Simulation summary

[PBEsol] zinc blende SiGe(110) surface, H-capped slab of thickness 9.8 Å: z_max − z_min of the non-H nuclei in the slab = 7.779 Å, minimum pair distance r_min (H atoms omitted) = 2.382 Å